Calculated properties

- Ge1 Hf5 N8 in #6: SevenNet-0 (machine-learned potential) ΔHf -1.31 eV atom⁻¹
- Cd1 K2 O6 Se2 in #166: PBE ΔHf -1.29 eV atom⁻¹
- O7 Sr3 Zr2 in #139: PBE ΔHf -3.17 eV atom⁻¹
- NaCl-type SnSe: PBE ΔHf -0.50 eV atom⁻¹ [lab value: SnSe (Pnma): formation enthalpy = -94.1 kJ/mol (298 K)]
- ordered Mg₀.₅Cd₀.₅GeO₂ in #99: PBE (remark: doubtful: it includes the strain energy of another functional's geometry) ΔHf -1.23 eV atom⁻¹
- Mg1 Mn2 O4 in #70: PBE+U ΔHf -2.35 eV atom⁻¹
- AgInSe2 in P3m1: MACE-MPA-0 (machine-learned potential) ΔHf -0.37 eV atom⁻¹ [lab value: AgInSe2 (I-42d): formation enthalpy = -241.8 kJ/mol, or -0.6265 eV/atom]
- CsCl-type InSe: PBEsol ΔHf -0.22 eV atom⁻¹ [lab value: InSe (phase not stated): formation enthalpy = -28.2 kcal/mol (298 K, combustion calorimetry)]
- B2 Co1 Fe2 Pd1 in #28: PBEsol ΔHf -0.21 eV atom⁻¹
- ordered RuGe₀.₂₅Si₀.₇₅ in #146: LDA (remark: doubtful: it includes the strain energy of another functional's geometry) ΔHf -0.56 eV atom⁻¹
- Bi1 Ca2 Nb1 O6 in #38: r2SCAN ΔHf -2.57 eV atom⁻¹
- Ag5 Sr1 in #191: PET-OMAD-S (machine-learned potential) ΔHf -0.17 eV atom⁻¹
- Hf2 Mn1 O6 Zn1 in #146: PBEsol (remark: doubtful: it includes the strain energy of another functional's geometry) ΔHf -2.56 eV atom⁻¹
- Ru4NiSi10 in I4/m: MACE-MPA-0 (machine-learned potential) ΔHf -0.40 eV atom⁻¹
- Mo2 Nb1 in #164: MACE-MPA-0 (machine-learned potential) ΔHf -0.08 eV atom⁻¹
- ordered Sn₀.₅Ge₀.₂₅Si₀.₂₅ in #156: PET-OMAD-S (machine-learned potential) ΔHf 0.11 eV atom⁻¹
- S2 Se2 V1 Zr1 in #164: WC (remark: doubtful: it includes the strain energy of another functional's geometry) ΔHf -1.10 eV atom⁻¹
- C2 Hf2 N1 Ti1 in #156: MACE-MPA-0 (machine-learned potential) ΔHf -1.27 eV atom⁻¹
- Mo2S2SeTe in P3m1: rev-vdW-DF2 ΔHf -0.71 eV atom⁻¹
- ordered Hf₀.₅Zr₀.₅GeO₄ in #119: SevenNet-l3i5 (machine-learned potential) ΔHf -2.55 eV atom⁻¹
- Al1 As6 Ga5 in #8: PET-OMat-S (machine-learned potential) ΔHf -0.35 eV atom⁻¹
- PtRh3CuAl3 in P4mm: r2SCAN (remark: doubtful: it includes the strain energy of another functional's geometry) ΔHf -0.92 eV atom⁻¹
- Ge4TiSnO8 in P2/m: r2SCAN (remark: doubtful: it includes the strain energy of another functional's geometry) ΔHf -1.77 eV atom⁻¹
- ordered Ge₀.₅Si₁.₅C₃ in #8: MACE-MPA-0 (machine-learned potential) (remark: doubtful: this method may have relaxed the cell to another structure than the given one) ΔHf 0.45 eV atom⁻¹
- NiCu3 in Pmm2: rSCAN (remark: doubtful: it includes the strain energy of another functional's geometry) ΔHf 0.03 eV atom⁻¹
- ordered Zr₀.₅Ti₀.₅N in #123: PBE ΔHf -1.66 eV atom⁻¹
- C2Si3 in Imm2: LDA ΔHf 0.33 eV atom⁻¹
- AuGaCl4 in C2/m: MACE-MPA-0+D3(BJ) (machine-learned potential) ΔHf -0.80 eV atom⁻¹
- Br6 Cs2 Pb1 V1 in #225: PBE (remark: doubtful: it includes the strain energy of another functional's geometry) ΔHf -1.33 eV atom⁻¹
- Ag6 Cl8 Hg1 in #225: PET-OMat-S (machine-learned potential) ΔHf -0.61 eV atom⁻¹
- PtNi3GeSi3 in Pm: PET-OMat-S (machine-learned potential) ΔHf -0.47 eV atom⁻¹
- ordered WS₀.₅Se₁.₅ in #156: LDA (remark: doubtful: it includes the strain energy of another functional's geometry) ΔHf -0.71 eV atom⁻¹